First-principles data

SrMg2PtPb (I4mm); DFT-LDA; D(E) averaged from about 0.2 eV below to about 0.2 eV above EF: 0.605 states/eV per atom
MgCu₂SiSe₂Te₂ (Fmm2); MS2 (remark: doubtful: it includes the strain energy of another functional's geometry); ΔEf: -0.4 eV atom⁻¹